Computed values

With PBEsol on rescaled RPBE geometries, we obtain for He trapped at a vacancy in Co (Fm-3m) (ferromagnetic, vacancies in equilibrium, under 1 bar of He, if no compound forms) (remark: not checked against measurements) a log₁₀ solubility of He (He/host atomic ratio) at 100 °C of -60.8, a log₁₀ solubility of He (He/host atomic ratio) at 400 °C of -36.4 and a log₁₀ solubility of He (He/host atomic ratio) at 800 °C of -25.0.
With RPBE on rescaled r2SCAN geometries, we obtain for a He interstitial defect (He_i) in ScAl (Pm-3m) (under 1 bar of He, if no compound forms) (remark: not checked against measurements) a log₁₀ solubility of He (He/host atomic ratio) at 100 °C of -47.1, a log₁₀ solubility of He (He/host atomic ratio) at 400 °C of -28.8 and a log₁₀ solubility of He (He/host atomic ratio) at 800 °C of -20.3.
With PBEsol on rescaled r2SCAN geometries, we obtain for interstitial He in Ni2Al3 (P-3m1) (under 1 bar of He, if no compound forms) (remark: not checked against measurements) a log₁₀ solubility of He (He/host atomic ratio) at 100 °C of -27.9, a log₁₀ solubility of He (He/host atomic ratio) at 400 °C of -18.6 and a log₁₀ solubility of He (He/host atomic ratio) at 800 °C of -14.2.
With PBEsol on rescaled r2SCAN geometries, we obtain for interstitial He in Ti (P63/mmc) (under 1 bar of He, if no compound forms) (remark: not checked against measurements) a log₁₀ solubility of He (He/host atomic ratio) at 100 °C of -43.7, a log₁₀ solubility of He (He/host atomic ratio) at 400 °C of -27.0 and a log₁₀ solubility of He (He/host atomic ratio) at 800 °C of -19.1.
With r2SCAN+rVV10 on rescaled r2SCAN geometries, we obtain for a He interstitial defect (He_i) in TaN (P-62m) (under 1 bar of He, if no compound forms) (remark: not checked against measurements) a log₁₀ solubility of He (He/host atomic ratio) at 100 °C of -73.8, a log₁₀ solubility of He (He/host atomic ratio) at 400 °C of -43.7 and a log₁₀ solubility of He (He/host atomic ratio) at 800 °C of -29.8.